## α-cristobalite SiO2(101) with 4.9 single silanols per nm², C atom (in a molecule with no bond to the surface; bonded to 2 H, N and C; one of 3 alike) of intact adsorbed NEt3, coverage 0.61 per nm²
r2SCAN on r2SCAN+rVV10 geometries results
C Bader charge (ground state): 0.37 e
atoms-in-molecules (AIM) charge on C with the core vacancy present and its charge counted: -0.77 e
Bader electrons gained by the adsorbate upon core-hole creation (overestimates the charge transfer): 0.06
difference between the highest and lowest initial-state C 1s shifts of like atoms: 0.18 eV